Task: estimate the DFT (r2SCAN) result for Er on Nb's site in ferroelectric LiNbO3 in R3c (remark: this charge state isn't settled).
Answer: Bader charge of the Er atom (defect charge +3) 2.22 e and Bader charge of the Er atom (defect charge +2) 2.21 e